HSE12 predicts that a (11-20)-oriented surface of TiPd4Al3 [R-3m] (10.9 Å thick film) has a near-Fermi-level density of states (DOS, window half-width ≈ 0.2 eV) of 0.393 states/eV per atom.
rVV10 gives a 2D sheet of CdSn2S3 [Imm2] (number of layers: 2) a cleavage energy Ecl of 0.5 J m⁻².